With HSE06+rVV10 on r2SCAN+rVV10 geometries, we obtain for one Ca atom on free-standing monolayer 1T-PtS2 with two S vacancies, one in each face and as close as they can be (where it lands, in a periodic sheet of 46 atoms) a highest occupied level relative to vacuum on the atom side of -5.45 eV and an E_LUMO vs. vacuum level on the side with the atom of -4.41 eV.
Calculations on single Cs atom on S-deficient freestanding monolayer 1T-HfS2, one S atom removed from the top surface (where it lands from above, in a periodic sheet of 47 atoms) with HSE06+rVV10 on r2SCAN+rVV10 geometries yield a highest occupied level relative to vacuum on the atom side of -4.05 eV and an E_LUMO vs. vacuum level on the side with the atom of -3.79 eV.
With HSE06+rVV10 on r2SCAN+rVV10 geometries, we obtain for one Cd atom on defect-free freestanding single-layer 1T-HfS2 (where it lands, in a periodic sheet of 48 atoms) a highest occupied level relative to vacuum on the atom side of -5.72 eV and an E_LUMO vs. vacuum level on the side with the atom of -4.88 eV.
With r2SCAN+rVV10, we obtain for single Sn atom on freestanding 1H-WSe2 monolayer with two adjacent Se column vacancies (four Se atoms missing) (where it lands, in a periodic sheet of 77 atoms) a highest occupied level relative to vacuum on the atom side of -5.34 eV and an E_LUMO vs. vacuum level on the side with the atom of -4.58 eV.